Calculated properties

zinc-blende GeC (space group F-43m) / LDA / calculated VBM–CBM gap 1.58 eV
CSi<sub>2</sub>Sn (space group R3m, No. 160), external pressure of 2 GPa / LDA / mean atomic volume 15.7 Å^3/atom
MoAg (space group P21/m) / PBEsol (remark: doubtful) / Fermi-surface average of v<sub>F</sub> 4.728 10⁵ m/s
La<sub>2</sub>Mn<sub>2</sub>O<sub>7</sub> (lanthanum manganese oxide) (space group Fd-3m, No. 227) / PBEsol / ΔH<sub>f</sub> -2.55 eV/atom
Ti4NbN5 (space group I4/m) / GFN1-xTB (tight binding) / lowest zone-centre optic mode frequency (negative when imaginary) 149.2 cm-1
ordered Sc<sub>0.8</sub>Al<sub>0.2</sub>N (space group Immm, No. 71), (001) in-plane biaxial strain of +4.5%, no out-of-plane cell relaxation / r2SCAN / average distance from each atom to its closest neighbor 2.228 Å / shortest center-to-vertex distance in the Al coordination polyhedron 2.176 Å / maximum distance from Al to its first-shell neighbors 2.330 Å
Al<sub>2</sub>NP (space group R3m, No. 160), (0001)-plane biaxial strain: -1.5% / revPBE / mean atomic volume 15.2 Å^3/atom
ε-Ag<sub>3</sub>Sn / PBE / maximum distance from Ag to its first-shell neighbors 3.071 Å
Li4SrSe2Br2 (space group P4/mmm), on the lattice of Li4SrSe2I2 / r2SCAN / calculated VBM–CBM gap 3.16 eV
1T-TiSe2 (space group P-3m1), +1.6% biaxial strain in the (0001) plane / rev-vdW-DF2 / lattice parameter a 3.577 Å / lattice constant c 5.928 Å / theoretical density 5.204 g cm⁻³ / average distance from each atom to its closest neighbor 2.566 Å / shortest center-to-vertex distance in the Se coordination polyhedron 2.566 Å / maximum distance from Se to its first-shell neighbors 2.566 Å; vs measured: unstrained TiSe2 (1T, P-3m1): a = 3.54, c = 6.01 Å; unstrained TiSe2 (hexagonal, P-3m1): density 5.26 g/cm³
TiVSi<sub>4</sub> (titanium vanadium silicide) (space group F222, No. 22) / PBE / ΔH<sub>f</sub> -0.51 eV/atom
B<sub>12</sub>C<sub>2</sub>Ge (space group Cm, No. 8), uniaxially strained by -1.2% along [001] / HSE06@PBE / calculated VBM–CBM gap 3.51 eV
CoNiSi<sub>2</sub> (cobalt nickel silicide) (space group P2<sub>1</sub>, No. 4), uniaxially strained by -1% along [100] / revPBE / N(E) within ~0.2 eV of E<sub>F</sub> 0.403 states/eV per atom
FeCo2Mn (space group C2/m) / PET-OMat-S (machine-learned potential) / lowest zone-centre optic mode frequency (negative when imaginary) 151.7 cm-1
SnF<sub>4</sub> (tin fluoride) (space group I4/mmm, No. 139), (001)-plane biaxial strain: +1.6% / r2SCAN+D3(BJ) / electron effective mass m* 0.57 mₑ
TiMoCN (space group R3m) / TPSS (remark: doubtful: it includes the strain energy of another functional's geometry) / ΔH<sub>f</sub> -0.79 eV/atom
AgAl3 (space group Pm-3m) / EAM (force field) / mean atomic volume 16.7 Å^3/atom
HO<sub>2</sub>Y (space group Pnma, No. 62) / PBEsol / mean atomic volume 11.7 Å^3/atom
RbLi2CuS2 (space group P-6m2) / PBEsol / mean atomic volume 19.5 Å^3/atom
Cd<sub>2</sub>Hg<sub>2</sub>O<sub>3</sub>S (space group P4/mmm, No. 123) / PBE+D3(BJ) / N(E) within ~0.2 eV of E<sub>F</sub> 0.136 states/eV per atom
Al<sub>6</sub>As<sub>5</sub>Sb (space group P3m1, No. 156), (0001)-plane biaxial strain: -0.5% / PW91 / calculated VBM–CBM gap 0.62 eV
C<sub>3</sub>NTi<sub>4</sub> (space group R-3m, No. 166) / PBE / lattice parameter a 3.050 Å / lattice constant c 29.85 Å / theoretical density 5.002 g cm⁻³ / average distance from each atom to its closest neighbor 2.139 Å / shortest center-to-vertex distance in the Ti coordination polyhedron 2.123 Å / maximum distance from Ti to its first-shell neighbors 2.182 Å
MoSeTe, freestanding sheet / PBEsol / lattice parameter a 3.305 Å / length of lattice vector b 6.005 Å / average distance from each atom to its closest neighbor 2.615 Å / thickness between the outermost atoms 4.152 Å
Cu<sub>3</sub>PdN (copper palladium nitride) (space group Pm-3m, No. 221), (110)-plane biaxial strain: +1.5% / PBEsol / N(E) within ~0.2 eV of E<sub>F</sub> 0.117 states/eV per atom / E(ε) − E(0) 4.101 meV/atom / avg. in-plane stress (+ = tension) 4.095 GPa